Calculations on an O vacancy filled by one H in amorphous In-Ga-Zn oxide, In:Ga:Zn atomic ratio 4:2:3 (E_F at the CBM, chemical potentials referenced to ½O2 and ½H2) with HSE06 hybrid DFT (remark: a learned potential made the glass; not checked against measurements; some of its traps are shallow in r2SCAN, and may ionise in a larger cell) yield a std. dev. of formation energy over sites, q = -1 of 0.47 eV.

Calculations on O-site vacancy in amorphous quaternary In–Ga–Zn–O, In:Ga:Zn = 2:1:1 (electron chemical potential at the CBM, ½O2 as the reservoir) with r2SCAN meta-GGA (remark: a learned potential made the glass; not checked against measurements; some of its traps are shallow in r2SCAN, and may ionise in a larger cell) yield a std. dev. of formation energy over sites, q = 0 of 0.40 eV.

Calculations on oxygen interstitial defect in a-In-Ga-O, In/Ga = 1/2 (electron chemical potential at the CBM, ½O2 as the reservoir) with DD-PBE0 (remark: a learned potential made the glass; not checked against measurements, and a related check on crystals missed) yield a std. dev. of formation energy over sites, q = 0 of 0.29 eV and a std. dev. of formation energy over sites, q = -2 of 0.34 eV.

Calculations on oxygen vacancy (V_O) in amorphous indium gallium oxide with In:Ga = 1:1 (electron chemical potential at the CBM, ½O2 as the reservoir) with HSE06 hybrid DFT (remark: a learned potential made the glass; not checked against measurements) yield a std. dev. of formation energy over sites, q = +2 of 0.76 eV.

With DD-PBE0, we obtain for H_i in a-In-Ga-Zn-O (In:Ga:Zn = 1:1:2) (electron chemical potential at the CBM, ½H2 as the reservoir) (remark: a learned potential made the glass; not checked against measurements; some of its traps are shallow in r2SCAN, and may ionise in a larger cell) a std. dev. of formation energy over sites, q = -1 of 0.39 eV.

With HSE06 hybrid DFT, we obtain for missing oxygen atom in an amorphous InGaZnO4 network quenched at 3 K/ps (electron chemical potential at the CBM, ½O2 as the reservoir) (remark: a learned potential made the glass; not checked against measurements) a std. dev. of formation energy over sites, q = +2 of 0.80 eV.

With HSE06 hybrid DFT, we obtain for an O vacancy filled by one H in amorphous In-Ga-Zn oxide, In:Ga:Zn atomic ratio 5:1:3 (E_F at the CBM, chemical potentials referenced to ½O2 and ½H2) (remark: a learned potential made the glass; not checked against measurements; some of its traps are shallow in r2SCAN, and may ionise in a larger cell) a std. dev. of formation energy over sites, q = -1 of 0.36 eV.

Calculations on the F dopant at the O site of amorphous In-Ga-O with cation ratio In:Ga = 1:5 (E_F at the CBM, chemical potentials referenced to ½F2 and ½O2) with HISS (remark: a learned potential made the glass; not checked against measurements) yield a std. dev. of formation energy over sites, q = +1 of 0.52 eV.